{"compound": "CaPdSi", "space_group": "P2₁/c, #14", "method": "r²SCAN", "superconducting temperature at other mu star (0.10) [K]": 2.1, "superconducting temperature at other mu star (0.16) [K]": 0.69}
{"compound": "Sc₅Rh₄Si₁₀", "space_group": "P4/mbm, #127", "method": "GGA-PBEsol", "superconducting temperature at other mu star (0.10) [K]": 7.4, "superconducting temperature at other mu star (0.16) [K]": 4.3}